formula & case & method & remark & chain tilt angle from the surface normal [deg] \\
\hline
clean monoclinic HfO₂(001) & ordered monolayer of the carboxylic acid C7H5F9O2 (R-COOH → RCOO* + H*, R = 1H,1H,2H,2H-perfluorohexyl, H* on a surface anion), molecules packed at 3.79 per nm², 1 to a cell & rev-vdW-DF2 & this kind of calculation missed its lab check; such tilts were far too large; includes a rearrangement of the surface & 24 \\
bare Al(111) surface & ordered monolayer of the phosphonic acid C11H25O3P (R-PO(OH)2 → RPO3H* + ½ H2, R = undecyl), molecules packed at 3.63 per nm², 1 to a cell & rev-vdW-DF2 & this kind of calculation missed its lab check; such tilts were far too large & 49 \\
bare Cu(100) surface & ordered monolayer of the thiol C11H22S (R-SH → RS* + ½ H2, R = undec-10-enyl), molecules packed at 3.94 per nm², 1 to a cell & rev-vdW-DF2 & this kind of calculation missed its lab check; without the metal adatoms that real thiolates bind; such tilts were far too large & 47 \\
bare Ti(0001) & ordered monolayer of the amine C18H39N (R-NH2 → RNH2*, R = octadecyl), 4.49 molecules per nm², 1 per cell & rev-vdW-DF2 & this kind of calculation missed its lab check; r2SCAN+rVV10's magnetism here may be an artefact; such tilts were far too large; without spin, though the layer may be magnetic & 40 \\
bare Au(111) surface & ordered monolayer of the carboxylic acid C13H10O2 (R-COOH → RCOO* + ½ H2, R = biphenyl-4-yl), molecules packed at 3.43 per nm², 1 to a cell & rev-vdW-DF2 & this kind of calculation missed its lab check; such tilts were far too large; without the herringbone reconstruction & 44 \\
bare Rh(111) surface & ordered monolayer of the alkyne C10H18 (R-C≡CH → RCC* + ½ H2, R = octyl), molecules packed at 4.02 per nm², 1 to a cell & rev-vdW-DF2 & this kind of calculation missed its lab check; such tilts were far too large & 46 \\
β-Si₃N₄(0001) (6.0 OH/nm², 6.0 NH/nm²) & ordered monolayer of the silanetriol C12H25F3O3Si (O-H* + R-Si(OH)3 → O-Si(OH)2R* + H2O, R = 12,12,12-trifluorododecyl), molecules packed at 2 per nm², 1 to a cell & rev-vdW-DF2 & this kind of calculation missed its lab check; such tilts were far too large; the silanes aren't cross-linked & 68 \\
fully OH-capped 4H-SiC(0001) surface, one OH per topmost Si & ordered monolayer of the aminosilane C16H37NSi (O-H* + R-SiMe2(NMe2) → O-SiMe2R* + HNMe2, R = dodecyl), molecules packed at 2.04 per nm², 1 to a cell & rev-vdW-DF2 & this kind of calculation missed its lab check; on the hexagonally stacked one of this polytype's two terraces; such tilts were far too large & 66 \\
bare ZrN(100) & ordered monolayer of the carboxylic acid C19H38O2 (R-COOH → RCOO* + ½ H2, R = octadecyl), 3.18 molecules per nm², 1 per cell & rev-vdW-DF2 & this kind of calculation missed its lab check; such tilts were far too large & 58 \\
bare tetragonal SrTiO3(001), TiO2-ended & ordered monolayer of the carboxylic acid C7H6O2 (R-COOH → RCOO* + H*, R = phenyl, H* on a surface anion), 3.3 molecules per nm², 1 per cell & rev-vdW-DF2 & this kind of calculation missed its lab check; such tilts were far too large & 39 \\
uncoated θ-TaN(0001) whose outermost layer is Ta & ordered monolayer of the thiol C4H10S (R-SH → RS* + ½ H2, R = butyl), molecules packed at 4.48 per nm², 1 to a cell & rev-vdW-DF2 & this kind of calculation missed its lab check; such tilts were far too large & 41 \\
clean alpha-Al₂O₃ (11̄02) & ordered monolayer of the amine C10H6F17N (R-NH2 → RNH2*, R = 1H,1H,2H,2H-perfluorodecyl), molecules packed at 2.05 per nm², 1 to a cell & rev-vdW-DF2 & this kind of calculation missed its lab check; such tilts were far too large & 60 \\
bare Pt(111) surface & ordered monolayer of the sulfonic acid C12H26O3S (R-SO3H → RSO3* + ½ H2, R = dodecyl), molecules packed at 5 per nm², 1 to a cell & rev-vdW-DF2 & this kind of calculation missed its lab check; such tilts were far too large; includes a rearrangement of the surface & 33 \\
bare Ta(110) surface & ordered monolayer of the thiol C6H5F9S (R-SH → RS* + ½ H2, R = 1H,1H,2H,2H-perfluorohexyl), molecules packed at 2.61 per nm², 1 to a cell & rev-vdW-DF2 & this kind of calculation missed its lab check; such tilts were far too large & 59 \\